With r2SCAN+rVV10, we obtain for TlCd2InBr6 (space group C2/c) a computed minimum vertical gap between the valence and conduction bands of 2.29 eV and a computed band gap with SOC of 2.23 eV.